Calculated properties

| Compound | Space group | Functional | Mean linear thermal expansion at 300 K by r2SCAN [10⁻⁶/K] | Mean linear thermal expansion from 300 to 1000 K by r2SCAN [10⁻⁶/K] | Mean Grüneisen parameter at 300 K by r2SCAN | Thermal pressure coefficient at 300 K by r2SCAN [MPa/K] |
|---|---|---|---|---|---|---|
| SnNi2Sc2 | P4/mbm, #127 | r2SCAN, quasi-harmonic to first order | 13.0 | 13.5 | 1.79 | 4.24 |